Simulation summary

ordered Ta₀.₈Nb₀.₂ (I4/m), neutral Ta vacancy, supercell size: 25 atoms; r²SCAN+SOC; density of states within about 0.4 eV of the Fermi level: 1.278 states/eV per atom
ScTiCu₄Al₂ (Fddd), substitutional Zr impurity at the Sc site, 1 out of 4; HISS; density of states within about 0.4 eV of the Fermi level: 0.247 states/eV per atom
MgLaRu (P31m), neutral La vacancy, 27-atom cell; r²SCAN; density of states within about 0.4 eV of the Fermi level: 0.544 states/eV per atom
SrAg₄In₈ (C2/m), neutral Ag-on-In antisite defect (10-fold site), supercell size: 26 atoms; MS0; density of states within about 0.4 eV of the Fermi level: 0.307 states/eV per atom
PtNi₂CuAl₄ (Pmmm), substitutional Mn impurity at the Ni site (site 2 of 2), 1 out of 8; HSE12s; density of states within about 0.4 eV of the Fermi level: 0.231 states/eV per atom
VSi₂ (vanadium disilicide) (P3₂12), substitutional Pb impurity at the vanadium site, 1 out of 9; HSE; density of states within about 0.4 eV of the Fermi level: 0.313 states/eV per atom
Ti₅In₂Bi (I4/mmm), substitutional Ag impurity at the In site, 1 out of 8; TASK; density of states within about 0.4 eV of the Fermi level: 0.814 states/eV per atom
ordered Hf₀.₅Zr₀.₅B₂ (P6/mmm); rev-vdW-DF2; density of states within about 0.4 eV of the Fermi level: 0.094 states/eV per atom